Within ωB97M-V//ωB97X-D3(BJ), an intermediate of the gas-phase ligand exchange AlH(CH3CH(CH3)O)(CH3) + BH3 → AlH2(CH3CH(CH3)O) + BH2CH3 (total spin 0, having both the existing and the new bonds) (remark: not checked against measurements) is found to have an enthalpy at 298 K relative to the separated reactants of -118.9 kJ/mol. the gas-phase PtF6···SiH2Cl2 adduct formed prior to ligand exchange to PtClF5 and SiH2ClF (2S+1 = 3) was studied in PW6B95-D3(BJ)//ωB97X-D3(BJ) (remark: not checked against measurements; strong spin-orbit coupling is left out), where its enthalpy at 298 K relative to the separated reactants equals -103.4 kJ/mol. Within r²SCAN-D4//ωB97X-D3(BJ), an intermediate of the gas-phase ligand exchange SnCl2 + BBr3 → SnBrCl + BBr2Cl (singlet, with both the old and the new bonds) (remark: not checked against measurements) is found to have an enthalpy at 298 K relative to the separated reactants of -35.5 kJ/mol. an intermediate of the gas-phase ligand exchange Ru(dmpd)2 + AlCl3 → Ru(dmpd)Cl + Al(dmpd)Cl2 (singlet, with both the old and the new bonds; dmpd: 2,4-dimethylpentadienyl) was studied in r²SCAN-D4//ωB97X-D3(BJ) (remark: not checked against measurements), where its enthalpy at 298 K relative to the separated reactants equals -73.0 kJ/mol. Within PBE0-D3(BJ)//ωB97X-D3(BJ), the reactant complex of the gas-phase ligand exchange AlHF2 + AlH3 → AlH2F + AlH2F (singlet) (remark: not checked against measurements) is found to have an enthalpy at 298 K relative to the separated reactants of -128.7 kJ/mol. the reactant complex of the gas-phase abstraction Ir(acac)(cod) + CH3 → Ir(cyclo[CH2CH2CHCHCH2CHCHCH])(acac) + CH4 (doublet; acac: acetylacetonate, cod: 1,5-cyclooctadiene) was studied in PBE0-D3(BJ)//ωB97X-D3(BJ) (remark: not checked against measurements), where its enthalpy at 298 K relative to the separated reactants equals -72.1 kJ/mol. Within ωB97M-V//ωB97X-D3(BJ) (ωB97X-V for some structures), the gas-phase Ni(acac)2···CH3CH(CH3)OH reactant complex for protolysis to Ni(CH3CH(CH3)O)(acac) + acetylacetone (triplet; Hacac: acetylacetone (enol), acac: acetylacetonate) (remark: not checked against measurements; a ground state's spin is unsure) is found to have an enthalpy at 298 K relative to the separated reactants of -67.2 kJ/mol. the gas-phase pre-insertion complex of WOF4 and SiF2 leading to WO(SiF3)F3 (total electron spin 0) was studied in PBE0-D3(BJ)//ωB97X-D3(BJ) (remark: not checked against measurements), where its enthalpy at 298 K relative to the separated reactants equals -32.0 kJ/mol. Within PBE0-D3(BJ)//ωB97X-D3(BJ), the reactant complex of the gas-phase ligand exchange Ni(tmeda)Cl2 + SiH(CH3)3 → NiH(tmeda)Cl + SiCl(CH3)3 (triplet; tmeda: tetramethylethylenediamine) (remark: not checked against measurements) is found to have an enthalpy at 298 K relative to the separated reactants of -28.3 kJ/mol. Within ωB97M-V//ωB97X-D3(BJ), the encounter complex in the gas-phase protolytic reaction of HfCl4 with CH3SH yielding Hf(CH3S)Cl3 and HCl (total electron spin 0) (remark: not checked against measurements) is found to have an enthalpy at 298 K relative to the separated reactants of -57.2 kJ/mol. the reactant complex of the gas-phase oxidative addition Rh(EtCp) + PH3 → RhH(EtCp)(PH2) (triplet) was studied in PW6B95-D3(BJ)//ωB97X-D3(BJ) (remark: not checked against measurements), where its enthalpy at 298 K relative to the separated reactants equals -147.5 kJ/mol. the encounter complex in the gas-phase protolytic reaction of Zr(NH2)3Cl with NH3 yielding Zr(NH2)4 and HCl (total electron spin 0) was studied in r²SCAN-D4//ωB97X-D3(BJ) (remark: not checked against measurements), where its enthalpy at 298 K relative to the separated reactants equals -57.9 kJ/mol. the encounter complex in the gas-phase protolytic reaction of RuCl4 with N2H4 yielding Ru(NH2NH)Cl3 and HCl (total electron spin 0) was studied in PW6B95-D3(BJ)//ωB97X-D3(BJ) (remark: not checked against measurements; a ground state's spin is unsure), where its enthalpy at 298 K relative to the separated reactants equals -120.2 kJ/mol. the product complex of the gas-phase ligand exchange TaH(CH3)2Cl2 + AlH3 → TaH2(CH3)Cl2 + AlH2(CH3) (singlet) was studied in PBE0-D3(BJ)//ωB97X-D3(BJ) (remark: not checked against measurements), where its enthalpy at 298 K relative to the separated reactants equals -116.0 kJ/mol. Within r²SCAN-D4//ωB97X-D3(BJ), the pre-reaction complex of the gas-phase oxidative addition IrCl(CO)2 + HI → IrHClI(CO)2 (total electron spin 0) (remark: not checked against measurements) is found to have an enthalpy at 298 K relative to the separated reactants of -63.2 kJ/mol. Within PBE0-D3(BJ)//ωB97X-D3(BJ), the encounter complex in the gas-phase protolytic reaction of Al(NH2)2F with NH3 yielding Al(NH2)3 and HF (total electron spin 0) (remark: not checked against measurements) is found to have an enthalpy at 298 K relative to the separated reactants of -103.3 kJ/mol.